Computed values

| Formula | Symmetry | System | Theory | Result |
|---|---|---|---|---|
| Ag₂PdSn (112̄0) surface | P3m1 | film thickness 7.7 Å | PBEsol | mean distance to the nearest neighbour 2.676 Å; distance between the film's outermost nuclei 6.767 Å; shortest distance between two atoms 2.596 Å |
| PdNiGeSi (0 0 1) surface | P2₁ | film thickness 16.7 Å | r2SCAN | mean distance to the nearest neighbour 2.359 Å; distance between the film's outermost nuclei 15.70 Å; shortest distance between two atoms 2.255 Å |
| indium bismuthide (0 0 1) surface | P4/nmm | film thickness 20.1 Å | PBE | mean distance to the nearest neighbour 3.127 Å; distance between the film's outermost nuclei 18.85 Å; shortest distance between two atoms 3.077 Å |
| RhGe | P63mc | (11-20) surface, 5.6 Å film | PBE | mean distance to the nearest neighbour 2.455 Å; distance between the film's outermost nuclei 2.916 Å; shortest distance between two atoms 2.416 Å |
| 1T-hafnium diselenide | P3̄m1 | free-standing 2D crystal, 4-layer slab | r2SCAN+D3(BJ) | mean distance to the nearest neighbour 2.663 Å; height between the outermost atoms 21.74 Å; mean spacing of the layers 6.210 Å |
| BiSbSe3 | R3m | sheet, 1 layer | PBE+D3(BJ) | mean distance to the nearest neighbour 2.860 Å; height between the outermost atoms 6.976 Å; lattice constant a 4.063 Å |
| VTaNbC₃ (0 1 0) surface | Imm2 | film thickness 8.8 Å | PBE | mean distance to the nearest neighbour 2.092 Å; distance between the film's outermost nuclei 6.713 Å; shortest distance between two atoms 1.978 Å |
| ordered TiSi₀.₅Ge₀.₅ (0 1 0) surface | P6̄m2 | film thickness 5.2 Å | PBEsol | mean distance to the nearest neighbour 2.508 Å; distance between the film's outermost nuclei 3.923 Å; shortest distance between two atoms 2.492 Å |
| vacancy-ordered double perovskite cesium hexachlorotungstate(IV) | Fm3̄m | (1 1 1) surface plane, film thickness 6.1 Å | PBE | mean distance to the nearest neighbour 2.666 Å; distance between the film's outermost nuclei 2.757 Å; shortest distance between two atoms 2.394 Å |
| MoPtNi (1 0 0) surface | Imm2 | film thickness 5.4 Å | PBEsol | mean distance to the nearest neighbour 2.494 Å; distance between the film's outermost nuclei 3.878 Å; shortest distance between two atoms 2.473 Å |
| TiNiGe (1 0 0) surface | Pnma | film thickness 9.2 Å | LDA | mean distance to the nearest neighbour 2.331 Å; distance between the film's outermost nuclei 8.285 Å; shortest distance between two atoms 2.237 Å |
| Ba3SrF4I4 | - | sheet | PBEsol | mean distance to the nearest neighbour 2.855 Å; height between the outermost atoms 6.059 Å; lattice constant a 6.201 Å; mean distance from Sr to its 4 nearest neighbours 2.483 Å |
| wurtzite AlP | P63mc | (10-10) surface, 13.5 Å film | PBE | mean distance to the nearest neighbour 2.346 Å; distance between the film's outermost nuclei 11.62 Å; shortest distance between two atoms 2.263 Å |
| SrCuMnAs₂ (1 0 0) surface | I4̄m2 | film thickness 8.1 Å | PBEsol | mean distance to the nearest neighbour 2.523 Å; distance between the film's outermost nuclei 7.936 Å; shortest distance between two atoms 2.323 Å |
| NiPdGe₂ (1 0 0) surface | Pmn2₁ | film thickness 8.8 Å | PBE | mean distance to the nearest neighbour 2.404 Å; distance between the film's outermost nuclei 6.959 Å; shortest distance between two atoms 2.306 Å |
| In₂GaPSb₂ (0 1 0) surface | Imm2 | film thickness 6.7 Å | PBE | mean distance to the nearest neighbour 2.655 Å; distance between the film's outermost nuclei 4.890 Å; shortest distance between two atoms 2.602 Å |
| sphalerite-type cadmium selenide (1 1 0) surface | - | film thickness 4.3 Å | PBEsol | mean distance to the nearest neighbour 2.556 Å; distance between the film's outermost nuclei 2.595 Å; shortest distance between two atoms 2.556 Å |
| niobium(IV) carbide (112̄0) surface | P6₃/mmc | film thickness 7.8 Å | PBEsol | mean distance to the nearest neighbour 2.139 Å; distance between the film's outermost nuclei 6.194 Å; shortest distance between two atoms 2.085 Å |
| Au₅Ag | - | (110)-cut slab, slab thickness ca. 8 Å, Miller indices {210} in the underlying cubic lattice, Ni substitution at the outermost Au positions | PBEsol | mean distance to the nearest neighbour 2.573 Å; height between the outermost atoms 6.211 Å; distance from a replaced site to the nearest atom of the rest of the film 2.463 Å |
| TaWS₄ | Cm | free-standing 2D crystal, 4-layer slab | PBE+D3(BJ) | mean distance to the nearest neighbour 2.423 Å; height between the outermost atoms 20.95 Å; mean spacing of the layers 5.930 Å |
| ordered Ge₀.₅Si₀.₅O₂ (0 1 0) surface | Cmmm | film thickness 12.3 Å | PBEsol | mean distance to the nearest neighbour 1.805 Å; distance between the film's outermost nuclei 11.65 Å; shortest distance between two atoms 1.708 Å |
| Mg4ZnO5 | C2/m | (100) surface, 8.6 Å film | PBEsol | mean distance to the nearest neighbour 1.964 Å; distance between the film's outermost nuclei 7.702 Å; shortest distance between two atoms 1.872 Å |
| WSTe | P3̄m1 | free-standing 2D crystal, 2-layer slab | rev-vdW-DF2 | mean distance to the nearest neighbour 2.537 Å; height between the outermost atoms 10.34 Å; mean spacing of the layers 7.071 Å |
| β-MoB | Cmcm | (001) surface, 6.1 Å film | PBEsol | mean distance to the nearest neighbour 2.023 Å; distance between the film's outermost nuclei 4.532 Å; shortest distance between two atoms 1.796 Å |